Calculated properties

crystal & symmetry & system & theory & remark & result \\
\hline
gaseous PtBr4 & - & name: platinum tetrabromide & binary-encounter-Bethe (BEB) theory on Hartree-Fock orbitals with an ωB97M-V threshold & not checked against measurements; Hartree-Fock's electronic state may differ from DFT's; a ground state's spin is unsure & total electron-impact ionization cross section at 10 eV 0.0639 Å²; total electron-impact ionization cross section at 12 eV 0.919 Å²; total electron-impact ionization cross section at 15 eV 3.77 Å²; total electron-impact ionization cross section at 20 eV 8.60 Å²; total electron-impact ionization cross section at 30 eV 14.7 Å²; total electron-impact ionization cross section at 50 eV 19.2 Å² \\
Co(CH2CHCH) on the mixed aluminum/cobalt-terminated CoAl (110) surface & - & - & rev-vdW-DF2 & this method missed its lab check & formation energy (against Co(s), CH4(g) and H2(g)) 3.65 eV \\
CH3Cl(a) → CH3(a) + Cl(a) on the Ru(0001) facet & - & - & rev-vdW-DF2 & - & C-Cl distance in the transition state (breaking bond) 2.13 Å; magnitude of the transition state's imaginary frequency (rigid slab) 349 cm-1; net Bader charge on the adsorbate in the transition state -0.20 e; zero-point correction to the forward barrier -0.11 eV \\
bare α-quartz SiO2(0001), closed by siloxane bridges & - & band of the umbrella of CH3 bonded to N (4 modes per cell) at the reacting site after the step Hf(NEtMe)4 → Hf(NEtMe)3* + NEtMe*, 1.4 nm² cell & r2SCAN+rVV10 & such values missed their lab check in r2SCAN+rVV10; the product may have lower forms & harmonic wavenumber of the band's lowest mode 1433 cm-1; harmonic wavenumber of the band's highest mode 1456 cm-1 \\
a-Al2O3 (7.2 OH/nm²) & - & inhibitor layer of CF3C2H4SH (bound by CF3C2H4SH + OH* → C3H4SF3* + H2O), 1.11 nm² cell & rev-vdW-DF2//r2SCAN+rVV10 & r2SCAN+rVV10 missed its lab check on layers' densities and losses; one patch of a glass that a learned potential made; the full layer is unfavourable at 200 °C and 100 Pa; the slab has a lower form & reaction energy per added molecule (from 1.8 to 2.7 per nm²) 0.24 eV; reaction energy per added molecule (from 2.7 to 3.6 per nm²) 0.45 eV \\
Cu(111) (clean surface) & - & ordered monolayer of the phosphonic acid C4H11O3P (R-PO(OH)2 → RPO3* + H2, R = butyl), 3.64 molecules per nm², 1 per cell & optB88-vdW on rev-vdW-DF2 geometries & not checked against measurements & reaction energy per molecule (from the uncoated surface and the gas, negative if favourable) -0.80 eV \\
amorphous InGaZnO4 & - & In atom (with a share of the trapped electrons; neighbours O at 2.03, 2.13, 2.44 and 2.56 Å; nearest metal In at 2.98 Å; 3.06 Å from the defect) at interstitial H (charge -1; as a hydroxyl; nearest metals Zn at 2.4 Å, Zn at 2.4 Å, Zn at 2.4 Å, Zn at 2.9 Å and Zn at 3.0 Å) & LAK on r2SCAN geometries & such values missed their lab check, which had only other elements; a learned potential made the glass; metals trap two of the electrons, and in HSE06 such forms are almost never as stable as charge +1; includes a lasting rearrangement of the glass; the sign means little, as η is near 1 & quadrupole coupling C_Q of ¹¹⁵In -421 MHz; field-gradient asymmetry η 0.92 \\
a free-standing (001) film of 6 cation layers cut from polar orthorhombic (Pca21) HfO2 & - & polar axis c, 1×2 cell, with 2 × (OH⁻ added on the positive face and H⁺ added on the negative face), doped with 1 Ba for Hf and 1 O vacancy per 52 Å² cell, dopants in the outermost cation layer at the polarization's negative face & r2SCAN on r2SCAN+rVV10 geometries & not checked against measurements & solution energy (taking up rock-salt BaO and giving off monoclinic HfO2) -2.244 eV per Ba \\
TiAl & P4/mmm & interstitial H, under 1 bar of H2, if no compound forms & DFT (r2SCAN) & not checked against measurements; run without spin, though r2SCAN would give the crystal moments; beyond the dilute limit, so only a formal value & log10 of the solubility in H atoms per host atom (100 °C) -1.9 \\
pair of neutral Sr and Cs atoms in vacuum & - & lowest electronic state found, the interaction energy over the bare nuclei's repulsion & scalar-relativistic r2SCAN & not checked against measurements & screening function (2.4 Å apart) 0.000307; screening function (2.6 Å apart) 0.000204; screening function (2.8 Å apart) 0.000140; screening function (3 Å apart) 9.84e-05; screening function (3.25 Å apart) 6.27e-05; screening function (3.5 Å apart) 3.97e-05 \\
gaseous 1-C4F8 & - & name: octafluoro-1-butene & r2SCAN-D4//ωB97X-D3(BJ) & not checked against measurements & anion vertical detachment energy 2.09 eV \\
intermediate in the aqueous cleavage of the Si-O bond of Si(OH)-O at a corner of the cage Si4O6, whose other corners bear H (a cluster model of SiO2) by HF with H3O⁺ & - & 3 further explicit waters, etchant at 1 mol/L, its parts already together, associative path; at this point: adduct & B3LYP-D4/C-PCM & - & Si-O distance (bond to the leaving group) 1.689 Å; Si-F distance (new bond) 1.711 Å; angle between the new bond and the bond to the leaving group 90 degrees \\
*CH3CH → *CH2CH + *H on the Ni/Si-terminated NiSi(111) facet & - & - & r2SCAN+rVV10//rev-vdW-DF2 & not checked against measurements & reaction energy (each species adsorbed separately) -0.82 eV \\
Si & - & Tc on a lattice site, in its lowest form at each charge & hybrid DFT (HSE06) & - & change in formation energy at a hydrostatic volume change of -1.5% (charge 0) 10 meV; change in formation energy at a hydrostatic volume change of +1.5% (charge 0) -10 meV; change in formation energy at -2% biaxial strain in the (001) plane in the most favourable orientation (charge 0) -39 meV; change in formation energy at +2% biaxial strain in the (001) plane in the most favourable orientation (charge 0) -50 meV; change in formation energy at -1% strain under uniaxial stress along [110] in the most favourable orientation (charge 0) -7 meV; change in formation energy at +1% strain under uniaxial stress along [110] in the most favourable orientation (charge 0) -10 meV \\
electron-attachment-induced NH2 loss from gas-phase GeH2(NH2) giving GeH2⁻ & - & - & r2SCAN-D4//ωB97X-D3(BJ) & not checked against measurements & thermochemical threshold energy at 0 K 1.34 eV \\
CO adsorbate layer on the Si termination of TiSi(210) (axis convention b < c < a) & - & 0.97 nm² cell & rev-vdW-DF2 & not checked against measurements; a forced packing, past saturation & mean adsorption energy per adsorbate (negative if bound) (14.4 per nm²) -0.78 eV \\
otherwise hydrogen-terminated Si(001) 2x1 surface & - & reaction SnH3* + H* → SnH2* + H2(g) (elimination from an adsorbed fragment; the group's H leaves with the other site's H) at neighbouring atoms of two dimers in one row (Ge-SnH3 and Ge-H), 2.36 nm² cell & rev-vdW-DF2//r2SCAN+rVV10 & not checked against measurements; a spin crossing wasn't calculated; its electronic state is in doubt & activation barrier 1.50 eV; overall barrier (largest rise from any state to a later one, desorption included) 1.61 eV \\
Cd-doped wurtzite ZnO with Cd on 8.33% of cation sites & - & stress-free, one quasi-random Zn44Cd4O48 cell, lowest unconstrained path found for polarization reversal in 48 formula units & HSE06 on r2SCAN+rVV10 geometries & not checked against measurements & switching barrier 50.7 meV per formula unit \\
Mo impurity at the Σ5 (210)[001] symmetric tilt grain boundary in face-centered cubic Ir & - & substituting for Ir 1.8 Å from the boundary plane, one solute atom per 0.83 nm² & DFT (r2SCAN) & this method missed its lab check & segregation energy from a substitutional site in bulk Ir (negative if bound) 0.14 eV \\
clean CoSi2(111) with the surface stacking sequence Si/Co/Si & - & F atom (bonded to Ti; F-Ti 1.77 Å) of intact adsorbed TiF4, coverage 0.91 per nm² & r2SCAN+rVV10 & - & height above the adsorbate-free surface's top heavy atom 2.5 Å \\
methyl-terminated OSG (SiCOH) with Me/Si = 1.0 (Si22C22O33H66 cell) & - & reaction Si-CH3 + NH3 → Si-NH2 + CH4 of one molecule with one Si-CH3 bond, at one 1.84 Å bond picked for a low transition state, with the attacked Si bonded to 3 O and 1 C, and the leaving C to 3 H and 1 Si at angles of 110°, 111° and 113° to the bond & r2SCAN+rVV10 & this method missed its lab check on reaction energies; the glass is a bond-switching model & reaction energy (from the free gas and the empty glass, with the by-product removed to the gas, negative if favourable) -0.73 eV \\
the gas-phase dissociation V(O)Me3⁺ (rearranged) → VMe3 + O⁺ & - & - & ωB97M-V//ωB97X-D3(BJ) & not checked against measurements; unsure, as CCSD(T) disagrees & dissociation energy at 0 K 12.69 eV \\
gas-phase dissociative electron attachment e⁻ + ScCl2(NHMe) → ScCl2⁻ + NHMe & - & - & ωB97M-V//ωB97X-D3(BJ) & not checked against measurements & thermochemical threshold energy at 0 K 2.47 eV \\
gas-phase electron-impact dissociative ionization e + Rh(CO)(N2) → Rh(CO)⁺ + N2 + 2e & - & - & r2SCAN-D4//ωB97X-D3(BJ) & not checked against measurements & thermochemical threshold energy at 0 K 8.95 eV \\